Simulation summary

tetragonal Ni2RuV (P4/mmm) | HSE06 | elastic Debye temperature 527.3 K
tetragonal CrH5K2 (P4/mmm) | PBEsol (remark: not the ground state) | elastic Debye temperature 382.5 K
monoclinic CdNaO2Rb (C2/m) | B3LYP | elastic Debye temperature 249.0 K
rhombohedral CGe2Si2 (R3m) | PBEsol | elastic Debye temperature 426.4 K
rhombohedral Au2CuSn (R3m) | PBEsol | elastic Debye temperature 119.1 K
trigonal Ba2CaTe3 (P-3m1) | PBEsol | elastic Debye temperature 192.3 K
rhombohedral La6MoS12 (R-3) | PBEsol | elastic Debye temperature 256.6 K
monoclinic Al6As2P3Sb (Cm) | MACE-MPA-0 (machine-learned potential) | elastic Debye temperature 394.7 K
orthorhombic AuHfPtRh (Pmmm) | LDA | elastic Debye temperature 344.7 K
tetragonal AlNb2W (P4/mmm) | PBEsol | elastic Debye temperature 361.4 K
cubic LaPdPtY (F-43m) | PBEsol | elastic Debye temperature 186.2 K
rhombohedral NaPt2Se3 (R-3m) | PBEsol | elastic Debye temperature 156.3 K
trigonal CGeSi4 (P3m1) | PBEsol | elastic Debye temperature 520.8 K
orthorhombic AlCaInS4 (Cmcm) | PBEsol | elastic Debye temperature 222.9 K
tetragonal O4RuW (I4_1md) | PBEsol | elastic Debye temperature 514.7 K
KGaPH (P3m1) | LDA | elastic Debye temperature 374.4 K